Computed values

TaBSe3 [P3m1]
functional: r2SCAN+rVV10
mass density: 7.60 g/cm³
decomposition energy (negative if stable): 163 meV atom⁻¹
atomisation energy per atom: 5.04 eV/atom
electronic density of states at the Fermi level N(E_F): 0.11 per eV per atom

AgCuO2 [C2/m]
functional: r2SCAN
mass density: 7.03 g/cm³
decomposition energy (negative if stable): 28 meV atom⁻¹
atomisation energy per atom: 3.59 eV/atom
electronic density of states at the Fermi level N(E_F): 0.15 per eV per atom

Co₂Be₉Al [P-4m2]
functional: r2SCAN
mass density: 3.74 g/cm³
decomposition energy (negative if stable): 8 meV atom⁻¹
atomisation energy per atom: 4.17 eV/atom
electronic density of states at the Fermi level N(E_F): 0.26 per eV per atom

MgGeTeO6 [P312]
functional: r2SCAN
mass density: 5.94 g/cm³
decomposition energy (negative if stable): 171 meV atom⁻¹
atomisation energy per atom: 4.39 eV/atom

Heusler Fe₂TiSn
functional: r2SCAN+rVV10
mass density: 8.48 g/cm³
atomisation energy per atom: 4.68 eV/atom
electronic density of states at the Fermi level N(E_F): 0.04 per eV per atom

Rb₂AgInSb₂ [Ibam]
functional: r2SCAN+rVV10
mass density: 5.32 g/cm³
decomposition energy (negative if stable): 20 meV atom⁻¹
atomisation energy per atom: 2.61 eV/atom
electronic density of states at the Fermi level N(E_F): 0.08 per eV per atom

Mg₂WMoN₄ [P-6m2]
functional: r2SCAN
mass density: 8.26 g/cm³
decomposition energy (negative if stable): 0 meV atom⁻¹
atomisation energy per atom: 5.59 eV/atom

CsRbHfWB₂O₉ [P2₁]
functional: r2SCAN
mass density: 4.55 g/cm³
atomisation energy per atom: 6.31 eV/atom

Ti₃NbC₂N₂ [P4/mmm]
functional: r2SCAN
mass density: 5.91 g/cm³
decomposition energy (negative if stable): 40 meV atom⁻¹
atomisation energy per atom: 7.02 eV/atom
electronic density of states at the Fermi level N(E_F): 0.35 per eV per atom

VOCl [I4/m]
functional: r2SCAN+U
mass density: 3.54 g/cm³
decomposition energy (negative if stable): 59 meV atom⁻¹
experiment: VOCl (FeOCl type, Pmmn): density = 3.44 g/cm³ (298 K, pycnometer)

TlCu4TeSe2 [P4/mmm]
functional: r2SCAN
mass density: 7.58 g/cm³
decomposition energy (negative if stable): 9 meV atom⁻¹
atomisation energy per atom: 3.34 eV/atom
electronic density of states at the Fermi level N(E_F): 0.19 per eV per atom

Pd3Bi2 [P-6m2]
functional: LDA
mass density: 12.34 g/cm³
decomposition energy (negative if stable): 104 meV atom⁻¹
electronic density of states at the Fermi level N(E_F): 0.59 per eV per atom

La₃BiO₄ [P4/mmm]
functional: r2SCAN
mass density: 6.41 g/cm³
decomposition energy (negative if stable): 124 meV atom⁻¹
atomisation energy per atom: 6.27 eV/atom
electronic density of states at the Fermi level N(E_F): 0.30 per eV per atom

CuVF₄ [P2₁/c]
functional: r2SCAN
mass density: 4.63 g/cm³
decomposition energy (negative if stable): 104 meV atom⁻¹
atomisation energy per atom: 4.56 eV/atom

CoZnGa₂ [P4₂/mnm]
functional: r2SCAN
mass density: 7.27 g/cm³
decomposition energy (negative if stable): -4 meV atom⁻¹
atomisation energy per atom: 3.14 eV/atom
electronic density of states at the Fermi level N(E_F): 0.22 per eV per atom

YSi₃O₂ [P-3m1]
functional: r2SCAN
mass density: 3.47 g/cm³
decomposition energy (negative if stable): 72 meV atom⁻¹
atomisation energy per atom: 5.92 eV/atom

BaZnOS [P6₃mc]
functional: r2SCAN
mass density: 4.85 g/cm³
decomposition energy (negative if stable): 66 meV atom⁻¹
atomisation energy per atom: 4.31 eV/atom

PdHfO₄ [Cmmm]
functional: r2SCAN
mass density: 8.31 g/cm³
atomisation energy per atom: 5.69 eV/atom

HgSe₇ [P3₁21]
functional: r2SCAN+rVV10
mass density: 5.88 g/cm³
atomisation energy per atom: 2.50 eV/atom

EuNiIn₄ [Cmcm]
functional: r2SCAN
mass density: 8.17 g/cm³
decomposition energy (negative if stable): -8 meV atom⁻¹
atomisation energy per atom: 3.17 eV/atom
electronic density of states at the Fermi level N(E_F): 0.39 per eV per atom

LuNi₂B₂C [I4/mmm]
functional: r2SCAN
mass density: 8.67 g/cm³
decomposition energy (negative if stable): -19 meV atom⁻¹
atomisation energy per atom: 6.16 eV/atom
electronic density of states at the Fermi level N(E_F): 0.54 per eV per atom

LiZn2Ge [F-43m]
functional: r2SCAN
mass density: 5.78 g/cm³
atomisation energy per atom: 2.13 eV/atom
electronic density of states at the Fermi level N(E_F): 0.276 per eV per atom

YCu₃Sc₂S₆ [P31m]
functional: r2SCAN
mass density: 4.14 g/cm³
decomposition energy (negative if stable): 7 meV atom⁻¹
atomisation energy per atom: 4.99 eV/atom

NaDy₂TaO₆ [R3]
functional: r2SCAN+rVV10
mass density: 7.88 g/cm³
decomposition energy (negative if stable): 73 meV atom⁻¹

In₄Se₃S₂ [C2/m]
functional: r2SCAN+rVV10
mass density: 5.76 g/cm³
decomposition energy (negative if stable): 58 meV atom⁻¹
atomisation energy per atom: 3.39 eV/atom
electronic density of states at the Fermi level N(E_F): 0.22 per eV per atom

MgH₂Te₂ [P-3m1]
functional: r2SCAN+rVV10
mass density: 4.01 g/cm³
decomposition energy (negative if stable): 202 meV atom⁻¹
atomisation energy per atom: 2.53 eV/atom

NdCrB4 [Pbam]
functional: PBEsol
mass density: 6.52 g/cm³
decomposition energy (negative if stable): -1 meV atom⁻¹
electronic density of states at the Fermi level N(E_F): 0.03 per eV per atom

AlGe₂Si₂As [Imm2]
functional: r2SCAN+rVV10
mass density: 3.87 g/cm³
atomisation energy per atom: 4.25 eV/atom

CaThV₂O₈ [I-4m2]
functional: r2SCAN+U
mass density: 4.89 g/cm³
decomposition energy (negative if stable): -63 meV atom⁻¹

Ti₅Si₃ [I4/mcm]
functional: PBEsol
mass density: 4.53 g/cm³
decomposition energy (negative if stable): 23 meV atom⁻¹
electronic density of states at the Fermi level N(E_F): 0.65 per eV per atom
experiment: Ti5Si3 (P63/mcm): density = 4.3 g/cm³

Sc3TeS [P21/m]
functional: r2SCAN
mass density: 4.61 g/cm³
decomposition energy (negative if stable): 95 meV atom⁻¹
atomisation energy per atom: 4.76 eV/atom
electronic density of states at the Fermi level N(E_F): 0.66 per eV per atom

SrN₄ [I4/mmm]
functional: r2SCAN
mass density: 3.06 g/cm³
atomisation energy per atom: 4.52 eV/atom
electronic density of states at the Fermi level N(E_F): 0.617 per eV per atom